Calculated properties

gaseous SiHClBr2⁺, doublet, cation of: dibromochlorosilane by ωB97X-D3(BJ) -> spin population (Hirshfeld) of the chlorine atom 0.00, Hirshfeld Nα − Nβ for each Br atom 0.50
gaseous MoOCl(NH2), name: amidochlorooxomolybdenum by ωB97X-D3(BJ) (remark: a ground state's spin is unsure) -> spin population (Hirshfeld) of the chlorine atom 0.10, Hirshfeld spin population ρs(amido) 0.10
gaseous MoO2Cl(NMe2)⁻, doublet, anion of: chloro(dimethylamido)dioxomolybdenum by ωB97X-D3(BJ) -> spin population (Hirshfeld) of the chlorine atom 0.07, integrated spin density on the dimethylamido moiety (Hirshfeld partitioning) 0.06
gaseous MoO2Cl(OiPr)⁺, doublet, cation of: chloro(isopropoxo)dioxomolybdenum by ωB97X-D3(BJ) (remark: the ion is at best metastable) -> spin population (Hirshfeld) of the chlorine atom 0.00, Hirshfeld spin population (Nα − Nβ) of the iPrO moiety 0.96